{"compound": "Ac3O4", "space_group": "P-3m1", "method": "PBEsol", "G-modulus [GPa]": 27, "modulus of elasticity [GPa]": 73}